DFT-PBEsol gives Sn5Si2C (space group P3m1) (at 8 GPa) a density of states within about 0.2 eV of the Fermi level of 0.291 states/eV per atom.

DFT-PBEsol predicts that SnGaV4C2 (space group P-6m2) has a density of states within about 0.2 eV of the Fermi level of 0.619 states/eV per atom.

DFT (LDA) gives Cu2Ca2SiGe (space group P-6m2) (lattice fixed to that of Ca2Zn2SiGe) a density of states within about 0.2 eV of the Fermi level of 0.765 states/eV per atom.

BEEF-vdW predicts that SnNi8Ge (space group C2/m) (lattice fixed to that of Pd8SnGe) has a density of states within about 0.2 eV of the Fermi level of 1.781 states/eV per atom, a spin polarisation near the Fermi level of -52.56 % and a largest spin moment on one atom of 0.384 μB.

DFT-PBEsol predicts that alpha-PtTi (+3% axial strain in the [001] direction) has a density of states within about 0.2 eV of the Fermi level of 0.976 states/eV per atom, a mean Fermi velocity of 3.391 10⁵ m/s, an energy relative to the unstrained cell of 10.54 meV/atom and a uniaxial stress, positive in tension of 7.186 GPa.

hybrid DFT (HSE06) predicts that InAgPdCo (space group Pmmm) (sheared by +4.5% between the [001] and [010] axes) has a density of states within about 0.2 eV of the Fermi level of 0.300 states/eV per atom, a spin polarisation near the Fermi level of -1.02 %, a largest spin moment on one atom of 2.051 μB, an energy relative to the unstrained cell of 5.022 meV/atom and a shear stress of 2.257 GPa.

rSCAN predicts that Ga2CuPd (space group Fm-3m) has a density of states within about 0.2 eV of the Fermi level of 0.201 states/eV per atom and a mean Fermi velocity of 12.37 10⁵ m/s.

optB86b-vdW gives Cu4CsP3 (space group R-3m) a density of states within about 0.2 eV of the Fermi level of 0.475 states/eV per atom.

hybrid DFT (HSE06) predicts that Au2HfMg (space group Fm-3m) has a density of states within about 0.2 eV of the Fermi level of 0.401 states/eV per atom and a mean Fermi velocity of 7.875 10⁵ m/s.

r2SCAN+rVV10 predicts that L21 AlNi2Ta (+0.5% (001) biaxial strain) has a density of states within about 0.2 eV of the Fermi level of 0.544 states/eV per atom, a mean Fermi velocity of 3.851 10⁵ m/s, an energy relative to the unstrained cell of 0.311 meV/atom and a mean in-plane stress, positive in tension of 0.838 GPa.

DFT-PBEsol predicts that WVCN (space group P3m1) (-0.8% axial strain in the [11-20] direction) has a density of states within about 0.2 eV of the Fermi level of 0.217 states/eV per atom, a mean Fermi velocity of 2.768 10⁵ m/s, an energy relative to the unstrained cell of 1.125 meV/atom and a uniaxial stress, positive in tension of -4.948 GPa.

DFT-PBEsol predicts that niobium gallium carbide MAX phase (-1.5% (0001) biaxial strain) has a density of states within about 0.2 eV of the Fermi level of 0.414 states/eV per atom, an energy relative to the unstrained cell of 6.007 meV/atom and a mean in-plane stress, positive in tension of -4.603 GPa.

DFT (r2SCAN) gives Ru7Ti (space group Cmm2) a density of states within about 0.2 eV of the Fermi level of 0.853 states/eV per atom.

hybrid DFT (HSE06) predicts that Pd4YMg3 (space group P4/mmm) has a density of states within about 0.2 eV of the Fermi level of 0.291 states/eV per atom.

HSEsol gives ZnRh3La2 (space group R-3m) a density of states within about 0.2 eV of the Fermi level of 0.369 states/eV per atom.

rVV10 predicts that Pt3TeSSe4 (space group P3m1) (-1% (0001) biaxial strain) has a density of states within about 0.2 eV of the Fermi level of 0.284 states/eV per atom, an energy relative to the unstrained cell of 1.884 meV/atom and a mean in-plane stress, positive in tension of -1.439 GPa.

revTPSS gives MgHf2C (space group P63/mmc) (on the lattice of MgTi2C) a density of states within about 0.2 eV of the Fermi level of 0.757 states/eV per atom.

DFT (r2SCAN) gives CaMg3La2 (space group P4/mmm) a density of states within about 0.2 eV of the Fermi level of 0.844 states/eV per atom, a Drude plasma energy (mean over directions) of 2.683 eV, a Drude plasma energy (in the basal plane) of 2.648 eV, a Drude plasma energy (along c) of 2.749 eV, a resistivity times mean free path, ρλ (mean over directions) of 25.98 10⁻¹⁶ Ω m² and a resistivity times mean free path, ρλ (in the basal plane) of 25.92 10⁻¹⁶ Ω m².

DFT-PBEsol gives InCuAg (space group I4mm) (-3% (100) biaxial strain) a density of states within about 0.2 eV of the Fermi level of 0.272 states/eV per atom, a mean Fermi velocity of 11.38 10⁵ m/s, an energy relative to the unstrained cell of 4.923 meV/atom and a mean in-plane stress, positive in tension of -1.321 GPa.

PBEsol+SOC predicts that NiIrZrSi2 (space group I-4m2) (lattice fixed to that of ZrCoNiSi2) has a density of states within about 0.2 eV of the Fermi level of 0.536 states/eV per atom.

DFT (r2SCAN) predicts that AlScMg2 (space group P4/mmm) has a density of states within about 0.2 eV of the Fermi level of 0.518 states/eV per atom and a mean Fermi velocity of 5.718 10⁵ m/s.

r2SCAN+SOC gives Hf4AlN4 (space group I4/m) (at 8 gigapascals) a density of states within about 0.2 eV of the Fermi level of 0.392 states/eV per atom.

LAK gives Rh4Cr (space group I4/mmm) a density of states within about 0.2 eV of the Fermi level of 1.209 states/eV per atom.

hybrid DFT (HSE06) gives In2CoSc3 (space group P4/mmm) (-1.2% (110) biaxial strain) (remark: doubtful) a density of states within about 0.2 eV of the Fermi level of 0.267 states/eV per atom.